Calculated properties

r²SCAN gives Sb substituting for Te in Ba2AgCuTe2F2 (P-4m2) (1 in 8) a computed largest energy gap near the Fermi level of 1.572 eV and a computed HOMO-LUMO energy gap ΔE<sub>HL</sub> of 0.000 eV.
HSE gives AlAsGa<sub>2</sub>P<sub>2</sub> (Pmm2) a computed largest energy gap near the Fermi level of 1.958 eV and a computed HOMO-LUMO energy gap ΔE<sub>HL</sub> of 1.958 eV.
GGA-PBEsol gives O<sub>7</sub>PbTi<sub>3</sub> (P2<sub>1</sub>/m) a median optical transition energy E<sub>med</sub> of 5.587 eV.
r2SCAN+D3(BJ)-ATM predicts that a (1 0 0) slab of GaPdRuZr (I-4m2) (d<sub>slab</sub> = 6.3 Å) has a surface energy per unit area of 2.18 J/m^2.
LDA predicts that an atomically thin sheet of Cl<sub>4</sub>MoOTl has a maximum spin magnetic moment on a single atom of 0.860 Bohr magnetons.
r²SCAN predicts that a (0 0 1) slab of BiPdTe (P2<sub>1</sub>3) (d<sub>slab</sub> = 10.0 Å) has an average nearest-neighbor distance of 2.716 Å, a z<sub>max</sub> − z<sub>min</sub> of the slab's atomic positions of 8.231 Å and a smallest interatomic separation of 2.681 Å.
r²SCAN predicts that Li substituting for Mg in Ca2MgS3 (P-3m1) (1 in 4) (remark: doubtful: the moment doesn't fit the electron count, so bands are partly filled on this k-mesh) has a net spin magnetisation per cell of 0.666 Bohr magnetons and a maximum spin magnetic moment on a single atom of 0.066 Bohr magnetons.
r2SCANh predicts that neutral Se<sub>i</sub> in HfSe<sub>4</sub>Ti (Imma) (supercell size: 24 atoms) (remark: doubtful: the moment doesn't fit the electron count, so bands are partly filled on this k-mesh) has a computed HOMO-LUMO energy gap ΔE<sub>HL</sub> of 0.000 eV, a net spin magnetisation per cell of 1 Bohr magnetons and a maximum spin magnetic moment on a single atom of 0.575 Bohr magnetons.
GGA-PBEsol predicts that GaMo<sub>6</sub>Si (Pm-3) has a density of electronic states g(E) within roughly 0.4 eV on either side of the Fermi level of 0.464 states/eV per atom.
r²SCAN predicts that a (110) film of CaPdBi (about 7 Å thick, with Sr for the outermost Ca) (remark: doubtful) has a density of electronic states g(E) within roughly 0.2 eV on either side of the Fermi level of 0.751 states/eV per atom.
HSE predicts that Ga<sub>Sn</sub> in chalcopyrite As<sub>2</sub>SnZn (sublattice concentration 1/8) has a computed largest energy gap near the Fermi level of 0.765 eV and a computed HOMO-LUMO energy gap ΔE<sub>HL</sub> of 0.000 eV. In the lab, undoped As2SnZn (chalcopyrite, I-42d) shows a band gap of 0.73 eV (at Γ).
GGA-PBEsol gives Zn<sub>Pt</sub> (site 1 of 7) in Al<sub>5</sub>Pt<sub>11</sub> (P2/m) (sublattice concentration 1/22) an energy of substitution of -0.49 eV.